Task: estimate the PET-OMat-S (machine-learned potential) result for L21 FeCo₂Ge.
Answer: isotropic aggregate VP 5.388 km s⁻¹, speed of sound (shear waves, polycrystal) 2.694 km s⁻¹ and θD^el 395.3 K